Simulation summary

Compound, Space group, System, Functional, Remark, Result
silicon (Si), "Fd-3m, cubic", "vacancy-mediated Ge diffusion on the Si sublattice, diamond-cubic, q=0", HSE, -, 3D migration barrier 0.60 eV; highest saddle-point energy for solute jumps 0.40 eV
beta-silicon nitride, -, O_N-C_Si pair, PBE0, some electrons of C_Si–O_N(-3) may be the host's own; the host may rearrange around O_N(-1), "Eb (C_Si[-2] + O_N[-1] → (C_Si–O_N)[-3], energy released on pairing) 1.43 eV"
ordered ZnSe0.25S0.75, "P-43m, cubic", S_i, HSE, -, "zero-phonon line (ZPL) for electron capture at q = +1 2.63 eV; Franck–Condon shift for electron capture at charge +1 0.47 eV; average phonon energy for electron capture in charge state +1 39 meV; Huang–Rhys factor S (lower bound, electron capture, q = +1) 12.2; classical energy barrier to non-radiative electron capture by the defect in charge state +1 2.48 eV; vertical emission energy for radiative electron capture by the +1 state 2.16 eV"
Ag2GeO3, P212121, "(011) surface, ending in half a plane of Ag over Ag, from the bulk band edges", r²SCAN, -, E_vac − E_CBM 5.2 eV
ZnC6H2O4N2·2H2O, "P-1, triclinic", "V_O, 2i site at (0.44, 0.29, 0.13), in equilibrium with the host's decomposition products", r²SCAN+rVV10 with HSE06 band edges, further charges may be stable, ΔHf (EF = E_VBM + Eg/2) 0.85 eV
Rh2Ti2SbAs, "Pm, monoclinic", "O_As, at (0.25, 0, 0.24), Wyckoff 1a", r²SCAN with HSE06 band edges, further charges may be stable, unpaired-spin count for q = 0 1; unpaired-spin count for q = -1 0.00; unpaired-spin count for q = -2 1; unpaired-spin count for q = -3 0.00
C18H10CuN4O4, "P-1, triclinic", "(01-2) slab, H (out of OH2) termination above H, C, OH (out of OH2) and NH", r²SCAN+rVV10, -, surface energy per unit area 0.3 J/m²
zinc-blende gallium arsenide, -, S_As-Be_Ga pair, r²SCAN, -, "relative energy of the most stable configuration found at 4.7 Å separation (q = 0, closest pair set to zero) 0.19 eV"
Nb2Sn2O7, "C2/m, monoclinic", "(001) slab, a half-occupied layer of Sn termination above O, from the bulk band edges", r²SCAN, -, E_vac − E_CBM 2.9 eV
HfSeS, "P3m1, trigonal", -, r²SCAN+rVV10, -, area-normalized exfoliation energy 18.3 meV/Å^2; per-atom exfoliation energy 72 meV/atom; electrostatic potential step across the monolayer 0.06 eV
AlZnPSe, "R3m, rhombohedral", C_P, DD-RSH-CAM, -, (0/-1) level relative to the valence band maximum 0.09 eV; (0/-1) level's depth below the conduction band minimum 3.12 eV
InP, F-43m, "As migration by the interstitial mechanism, zinc-blende, charge +1", r²SCAN, "The lowest form's or the saddle's largest moves, in the smaller cell and then in HSE06, add up to over 0.8 Å, so HSE06's value is less sure", 3D migration barrier 0.69 eV